Calculated properties

With r2SCAN+rVV10, we obtain for H-terminated 4H-SiC(000-1) (one H per top C atom) after adsorption of 2.0 O per nm² (0.98 nm^2 surface supercell) (remark: a rebuilt layer, which a real surface needn't reach; from a provisional projection; on the hexagonally stacked one of this polytype's two terraces) a baseline mean ICOHP per surviving Si–C back bond, prior to modification, surface Si that goes on to bond 1 added O of -7.16 eV and a back-bond strength as mean ICOHP after modification, intact Si–C bonds of surface Si bonded to 1 added O of -7.57 eV.